Formula	Space group	Method	Remark	Result
Pt1 Sb1 Sr1	P-6m2, No. 187	DFT (PBEsol)	doubtful: two programs disagree under PBEsol	phonon contribution to the basal-plane electrical resistivity at 300 K 20.83 micro-ohm cm; c-axis ρe-ph at 300 K 107.2 micro-ohm cm; electron-phonon coupling constant λ 0.579
C1 N3 Ti1 W3	P-6m2, No. 187	DFT (r2SCAN)	-	phonon contribution to the basal-plane electrical resistivity at 300 K 20.18 micro-ohm cm; c-axis ρe-ph at 300 K 13.93 micro-ohm cm; electron-phonon coupling constant λ 0.230; electron mean free path at 300 K 10.84 nm
Ca1 Rh1 Sn3	I4mm, No. 107	DFT (r2SCAN)	-	phonon contribution to the basal-plane electrical resistivity at 300 K 43.33 micro-ohm cm; c-axis ρe-ph at 300 K 27.13 micro-ohm cm; electron-phonon coupling constant λ 0.517; electron mean free path at 300 K 6.436 nm
Zr2S	P-3m1	DFT (r2SCAN)	-	phonon contribution to the basal-plane electrical resistivity at 300 K 42.32 micro-ohm cm; c-axis ρe-ph at 300 K 20.02 micro-ohm cm; electron-phonon coupling constant λ 0.228; electron mean free path at 300 K 9.150 nm